Computed values

La2MgSi2 in P4/mbm, #127 by r2SCAN meta-GGA (remark: +2.31 eV on another face) → r²SCAN adsorption energy difference ΔE_H* − ΔE_S* 1.77 eV